First-principles data

crystal; symmetry; system; method; result
Ge3 Ni2 O8; C2/m; -; r2SCAN+U; "square root of the a-axis mean-square displacement of Ni at 298 K 0.066 Å; rms displacement of Ni along the b axis at 298 K 0.061 Å; rms displacement of Ni along c at 298 K 0.072 Å; square root of the a-axis mean-square displacement of Ge at 298 K 0.067 Å; rms displacement of Ge along the b axis at 298 K 0.053 Å; rms displacement of Ge along c at 298 K 0.054 Å"
vacancy-ordered double perovskite Cs₂TiCl₆; -; -; r2SCAN+rVV10 and r2SCAN; "strongest IR peak position 326 cm⁻¹; integrated intensity of the strongest infrared absorption band 1644 km/mol; total integrated IR intensity 1946 km/mol; ωLO,max 376 cm⁻¹"
Cs4 H10 Mg3; Cmce; -; DFT (r2SCAN); "square root of the a-axis mean-square displacement of H at 298 K 0.181 Å; rms displacement of H along the b axis at 298 K 0.178 Å; rms displacement of H along c at 298 K 0.185 Å"
MgGaAlTe4; I-4; at 600 K; r2SCAN+rVV10; "ω at 50% κph accumulation (100 nm grains) 37 cm⁻¹; ω at 90% κph accumulation (100 nm grains) 75 cm⁻¹"